Calculated properties

At the DD-r²SCANH with spin-orbit coupling level, CuCdGaS3 (Cm) shows a calculated energy band gap of 1.57 eV.
According to HSE06, GaLa$_{3}$Te$_{2}$ (C2/m) has a calculated energy band gap of 0.00 eV.